MoZr2N3(100) surface (C2/m), 17.1 Å thick by BEEF-vdW (remark: doubtful: it includes the strain energy of another functional's geometry) → γ_surf 2.2 J/m2
Sc6Se5S (C2/m), (010) surface, 17.1 Å film by HSE06 (remark: doubtful: it includes the strain energy of another functional's geometry) → γ_surf 0.8 J/m2
SrCa5S6 (C2/m), (010) surface, 6.0 Å film by PET-MAD-S 1.6+D3(BJ) (machine-learned potential) → γ_surf 1.3 J/m2
Al3Ga2O8(110) surface (C2/m), 14.5 Å thick by r2SCAN → γ_surf 1.9 J/m2
GaZnMg4(110) surface (P4/mmm), 4.6 Å thick by r2SCAN → γ_surf 0.8 J/m2
ScRh2Si2 (I4/mmm), (100) surface, 5.9 Å film by PBEsol → γ_surf 2.2 J/m2
HfSrP2(11-20) surface (R3m), 11.5 Å thick by PBEsol → γ_surf 1.0 J/m2
Sn2In3PdCa3(10-10) surface (P-62m), 13.1 Å thick by PBEsol → γ_surf 0.8 J/m2
AlInP2(110) surface (I-42d), 8.0 Å thick by r2SCAN → γ_surf 0.9 J/m2
La4N2O3(010) surface (C2/m), 3.7 Å thick by HSE06 → γ_surf 0.8 J/m2
PtCo2Ir(11-20) surface (R-3m), 7.9 Å thick by r2SCAN → γ_surf 2.3 J/m2
ytterbium nickel borocarbide (YbNi2B2C) (I4/mmm), (100) surface plane, 3.5 Å thick by PBEsol → γ_surf 2.3 J/m2
ZnHgBe2Te4(11-20) surface (P3m1), 10.4 Å thick by r2SCAN → γ_surf 0.1 J/m2
Cu4NiPt5(110) surface (P4/mmm), 3.8 Å thick by r2SCAN (remark: doubtful) → γ_surf 2.1 J/m2
PtTiSi2(010) surface (Pmn2_1), 16.7 Å thick by PBEsol → γ_surf 1.8 J/m2
Rh2PrSi2(100) surface (I4/mmm), 6.1 Å thick by PBEsol → γ_surf 2.0 J/m2
beryllium diphosphide (BeP2) (P4_12_12), (001) surface plane, 17.0 Å thick by HSEsol (remark: doubtful: it includes the strain energy of another functional's geometry) → γ_surf 0.9 J/m2
lead hafnium oxide (PbHfO3) (R-3), (11-20) surface plane, 8.5 Å thick by rev-vdW-DF2 (remark: doubtful: it includes the strain energy of another functional's geometry) → γ_surf 1.0 J/m2
Ba3Y2O6 (I4/mmm), (101) surface, 12.8 Å film by r2SCAN → γ_surf 0.7 J/m2
TaNb2Mo3 (P4/mmm), (110) surface, 4.5 Å film by r2SCAN → γ_surf 2.8 J/m2
AlZr6As2(10-10) surface (P-62m), 19.0 Å thick by PET-OMat-S (machine-learned potential) → γ_surf 1.4 J/m2
Mo2CSi(11-20) surface (P-6m2), 4.4 Å thick by r2SCAN → γ_surf 2.5 J/m2
ZrTiCoPd (P4mm), (110) surface, 8.3 Å film by r2SCAN → γ_surf 1.7 J/m2
AgPt2Mg4(0001) surface (R-3m), 14.2 Å thick by r2SCAN → γ_surf 1.0 J/m2